DFT results

When P solute atom at the [001] symmetric tilt Σ5 (310) grain boundary in face-centred cubic Ir (one Ir atom replaced by solute per 0.94 nm² of GB, 1.8 Å from the boundary plane) is calculated with DFT-r2SCAN (remark: this method missed its lab check), the segregation energy from substitutional solution in bulk iridium (negative when the solute is bound) is -1.49 eV.